First-principles data

hexagonal ScRuGa [P$\bar{6}$2m, No. 189]; HSE06; mean atomic volume: 16.1 Å³ per atom
rhombohedral GST124 [R3m, No. 160]; r2SCAN+rVV10; mean atomic volume: 31.5 Å³ per atom
monoclinic ordered Zr$_{0.25}$Ti$_{0.75}$Si [Cm, No. 8], +1% strain applied along the [100] axis; MACE-MPA-0 (machine-learned potential); mean atomic volume: 15.7 Å³ per atom
monoclinic FeNi$_{2}$Te$_{4}$ [C2/m, No. 12]; LDA; mean atomic volume: 19.1 Å³ per atom
tetragonal ordered In$_{0.2}$Ga$_{0.8}$P [I$\bar{4}$, No. 82]; PET-OMAD-S (machine-learned potential); mean atomic volume: 21.1 Å³ per atom
rhombohedral Ag$_{3}$Au$_{3}$O$_{4}$ [R$\bar{3}$m, No. 166]; r2SCAN; mean atomic volume: 16.5 Å³ per atom
tetragonal CaCu$_{2}$SiS$_{4}$ [I$\bar{4}$2m, No. 121], +1.6% strain applied along the [100] axis; SevenNet-l3i5 (machine-learned potential); mean atomic volume: 19.9 Å³ per atom
rhombohedral Ti$_{2}$AlC [R$\bar{3}$m, No. 166]; PET-OMat-S (machine-learned potential); mean atomic volume: 14.1 Å³ per atom
V3NbRu2 [P4/mmm]; r2SCAN+SOC; mean atomic volume: 14.1 Å³ per atom
cubic In$_{3}$BN$_{4}$ [P$\bar{4}$3m, No. 215]; HSE06; mean atomic volume: 12.4 Å³ per atom
tetragonal ordered CdSe$_{0.5}$Te$_{0.5}$ [P4/mmm, No. 123]; PBEsol; mean atomic volume: 24.7 Å³ per atom
Sr2PtH4 [I4/mmm], +1% biaxial strain in the (001) plane; r2SCAN; mean atomic volume: 14.9 Å³ per atom